Computed values

Within r2SCAN, the (001) facet of orthorhombic Hf$_5$Ru$_6$Sn [Immm, #71] (thickness t = 6.8 Å) is found to have a surface energy of 2.8 J/m2.
The (10-10) facet of hexagonal La$_3$Rh$_2$CuIn$_3$ [P-62m, #189] (thickness t = 13.0 Å) was studied in HSEsol (remark: doubtful: it includes the strain energy of another functional's geometry), where its surface energy equals 1.1 J/m2.
Within WC, the (110) facet of tetragonal AgCu$_2$ [I4/mmm, #139] (thickness t = 9.6 Å) (remark: doubtful: it includes the strain energy of another functional's geometry) is found to have a surface energy of 1.4 J/m2.
The (001) facet of orthorhombic ZrNb$_2$Mo$_2$ [Cmcm, #63] (thickness t = 9.3 Å) was studied in LDA (remark: doubtful: it includes the strain energy of another functional's geometry), where its surface energy equals 2.5 J/m2.
Within HSEsol, the (10-10) facet of hexagonal La$_3$Pt$_2$NiSn$_3$ [P-62m, #189] (thickness t = 19.7 Å) (remark: doubtful: it includes the strain energy of another functional's geometry) is found to have a surface energy of 1.3 J/m2.
The (110) facet of tetragonal Fe$_4$Pt [I4/m, #87] (thickness t = 9.2 Å) was studied in r2SCAN, where its surface energy equals 2.7 J/m2.
The (010) facet of orthorhombic ZrPdSn [Pnma, #62] (thickness t = 9.0 Å) was studied in rev-vdW-DF2 (remark: doubtful: it includes the strain energy of another functional's geometry), where its surface energy equals 1.5 J/m2.
Within PBEsol, the (110) facet of cubic ScNi$_2$Ga [Fm-3m, #225] (thickness t = 4.2 Å) is found to have a surface energy of 1.4 J/m2.
The (001) surface of ZrIn2 [I41/amd] (20.3 Å film) was studied in HSE06 (remark: doubtful: it includes the strain energy of another functional's geometry), where its surface energy equals 1.1 J/m2.
Within PET-MAD-S 1.6 (machine-learned potential), the (11-20) surface of ZrTiAs2 [P63mc] (3.7 Å film) is found to have a surface energy of 1.2 J/m2.
The (110) facet of tetragonal AgBSe$_2$ [I-42d, #122] (thickness t = 8.0 Å) was studied in PBEsol, where its surface energy equals 0.2 J/m2.
Within HSE06, the (010) surface of Rb2CdZn2S4 [C2/m] (7.7 Å film) is found to have a surface energy of 0.5 J/m2.
The (11-20) surface of BaCa2Zn2Ga2 [R-3m] (9.1 Å film) was studied in PET-MAD-S 1.6 (machine-learned potential), where its surface energy equals 0.8 J/m2.
The (010) surface of ZrTi2WN2 [Amm2] (10.4 Å film) was studied in r2SCAN, where its surface energy equals 2.1 J/m2.
The (010) facet of orthorhombic Y$_2$ScN$_3$ [Immm, #71] (thickness t = 7.1 Å) was studied in r²SCAN+SOC, where its surface energy equals 1.2 J/m2.
The (101) facet of tetragonal RhNi$_2$Zn$_3$ [P4/mmm, #123] (thickness t = 5.5 Å) was studied in r2SCAN, where its surface energy equals 2.1 J/m2.
Within r²SCAN+SOC, the (111) facet of cubic Sc$_2$Ir$_6$B [Fm-3m, #225] (thickness t = 13.8 Å) is found to have a surface energy of 2.6 J/m2.
Within r2SCAN, the (100) facet of orthorhombic MoRh$_2$ [Pnma, #62] (thickness t = 9.4 Å) is found to have a surface energy of 2.8 J/m2.
The (110) facet of tetragonal Zr$_4$NiZn$_3$ [P4/mmm, #123] (thickness t = 6.9 Å) was studied in HISS (remark: doubtful: it includes the strain energy of another functional's geometry), where its surface energy equals 1.8 J/m2.
The (100) facet of tetragonal SrPd$_2$P$_4$ [I4/mmm, #139] (thickness t = 6.9 Å) was studied in HISS (remark: doubtful: it includes the strain energy of another functional's geometry), where its surface energy equals 0.5 J/m2.
The (001) surface of Fe2Pt2Ni5 [C2/m] (12.5 Å film) was studied in HSE06 (remark: doubtful: it includes the strain energy of another functional's geometry), where its surface energy equals 1.5 J/m2.
Within r²SCAN+D3(BJ)-ATM, the (100) facet of tetragonal TiSiSb [P4/nmm, #129] (thickness t = 5.4 Å) is found to have a surface energy of 1.8 J/m2.
The (110) facet of cubic Y$_2$PdGa [Fm-3m, #225] (thickness t = 5.0 Å) was studied in MACE-MPA-0 (machine-learned potential), where its surface energy equals 0.9 J/m2.
The (001) facet of tetragonal CeScSi [I4/mmm, #139] (thickness t = 7.8 Å) was studied in PBEsol, where its surface energy equals 0.9 J/m2.
Within vdW-DF-cx, the (100) facet of tetragonal CdHg$_4$Se$_4$Te [I-4m2, #119] (thickness t = 8.8 Å) (remark: doubtful: it includes the strain energy of another functional's geometry) is found to have a surface energy of 0.3 J/m2.
Within HSE06, the (110) facet of orthorhombic LaZnAl [Pnma, #62] (thickness t = 7.9 Å) (remark: doubtful: it includes the strain energy of another functional's geometry) is found to have a surface energy of 1.3 J/m2.
Within HSE06, the (101) facet of tetragonal Ti$_5$WRu$_4$ [P4/mmm, #123] (thickness t = 9.0 Å) (remark: doubtful: it includes the strain energy of another functional's geometry) is found to have a surface energy of 3.1 J/m2.
Within PET-MAD-S 1.6 (machine-learned potential), the (001) facet of tetragonal Au$_4$Cu [I4/mmm, #139] (thickness t = 9.7 Å) is found to have a surface energy of 1.0 J/m2. When Cu0.2Au0.8 (alloy) is measured, the mean surface energy is 1.14 J/m² (1123 K).
Within PET-OMAD-S (machine-learned potential), the (11-20) surface of PtCuAl3 [P3m1] (8.4 Å film) is found to have a surface energy of 1.3 J/m2.
The (110) surface of MgZrIrAl [F-43m] (9.0 Å film) was studied in PBEsol, where its surface energy equals 1.7 J/m2.
Within HSE12s, the (101) surface of Sc2HfIn3 [P4/mmm] (12.2 Å film) (remark: doubtful: it includes the strain energy of another functional's geometry) is found to have a surface energy of 1.3 J/m2.
The (100) surface of SrAuIn [Pnma] (11.5 Å film) was studied in r2SCAN, where its surface energy equals 0.9 J/m2.